Compound & Case & Method & Remark & E$_a$ from the adsorbed reactant [eV] & Saddle-point energy with respect to the gaseous reactant [eV] \\
\hline
reaction Ru(EtCp)2* → Ru(EtCp)* + (EtCp)* on Ru(0001) precovered with 3.8 NH per nm² & A = 1.59 nm² & optB88-vdW//rev-vdW-DF2 & the same calculation in rev-vdW-DF2 missed its lab check on clean surfaces' barriers; a lower path, on which other bonds change too, may exist; the path may rise further; only an estimate, as no saddle converged & 1.97 & 0.92 \\